First-principles data

| Crystal | Symmetry | Method | Result |
|---|---|---|---|
| Mo6SnAs | Pm-3 | AM05 | density of states within about 0.2 eV of the Fermi energy 0.590 states/eV per atom |
| elemental silicon-II | - | GFN1-xTB (tight binding) | density of states within about 0.2 eV of the Fermi energy 0.524 states/eV per atom; Fermi-surface average of v_F 8.162 10⁵ m/s |